CdS (10-10) [P63mc]/SrCN2 (11-20) [R-3m] heterojunction by r²SCAN+rVV10 with HSE06 band edges => valence band lineup (CdS measured from SrCN2) -0.191 eV, conduction band lineup (CdS measured from SrCN2) -2.41 eV
CuAlS2 (110) [I-42d]/ZrO2 (110) [Fm-3m] heterojunction by r²SCAN+rVV10 with HSE06 band edges => valence band lineup (CuAlS2 measured from ZrO2) 3.36 eV, conduction band lineup (CuAlS2 measured from ZrO2) 1.50 eV
Fm-3m NaCl(110) on P3121 BeF2(01-11), fit 2 by r²SCAN+rVV10 with HSE06 band edges => valence band lineup (NaCl measured from BeF2) 3.40 eV, conduction band lineup (NaCl measured from BeF2) -0.977 eV
Cm ScAl3N4(010) [wurtzite (11-20)] on R-3c CaCO3(10-11) by r²SCAN+rVV10 with HSE06 band edges => valence band lineup (ScAl3N4 measured from CaCO3) 1.35 eV, conduction band lineup (ScAl3N4 measured from CaCO3) -0.747 eV
F-43m ZnS(110) on Cm AlGa3N4(010) [wurtzite (11-20)], fit 2 by r²SCAN+rVV10 with HSE06 band edges => valence band lineup (ZnS measured from AlGa3N4) 0.773 eV, conduction band lineup (ZnS measured from AlGa3N4) 0.445 eV
P43212 SiO2(101) on F-43m SiGe(110) by r²SCAN+rVV10 with HSE06 band edges => valence band lineup (SiO2 measured from SiGe) -4.20 eV, conduction band lineup (SiO2 measured from SiGe) 2.38 eV
B (11-20) [R-3m]/TiNiSn (110) [F-43m] heterojunction by r²SCAN+rVV10 with HSE06 band edges => valence band lineup (B measured from TiNiSn) 0.692 eV, conduction band lineup (B measured from TiNiSn) 2.15 eV
NiWO4 (120) [P2/c]/Nb2O5 (100) [C2/c] heterojunction by r²SCAN+rVV10 with HSE06 band edges => valence band lineup (NiWO4 measured from Nb2O5) 1.26 eV, conduction band lineup (NiWO4 measured from Nb2O5) 1.04 eV
Li2S (111) [Fm-3m]/GaP (111)B [F-43m] heterojunction, lattice match 2 by r²SCAN+rVV10 with HSE06 band edges => valence band lineup (Li2S measured from GaP) -2.07 eV, conduction band lineup (Li2S measured from GaP) 0.0393 eV
CuBS2 (101) [I-42d]/MgWO4 (110) [P2/c] heterojunction by r²SCAN+rVV10 with HSE06 band edges => valence band lineup (CuBS2 measured from MgWO4) 3.75 eV, conduction band lineup (CuBS2 measured from MgWO4) 1.67 eV
CaO (100) [Fm-3m]/Ga2AsP (001) [P-4m2] [zincblende (100)] heterojunction by r²SCAN+rVV10 with HSE06 band edges => valence band lineup (CaO measured from Ga2AsP) -3.15 eV, conduction band lineup (CaO measured from Ga2AsP) 0.403 eV
PbS (100) [Fm-3m]/Hf2N2S (0001) [P-3m1] heterojunction by r²SCAN+rVV10 with HSE06 band edges => valence band lineup (PbS measured from Hf2N2S) 0.562 eV, conduction band lineup (PbS measured from Hf2N2S) -0.745 eV